Calculated properties

| Compound | Space group | Theory | Volume [Å³/atom] |
|---|---|---|---|
| cesium hafnium oxide (Cs2HfO3) | Cmcm, No. 63 | DFT-r2SCAN | 21.5 |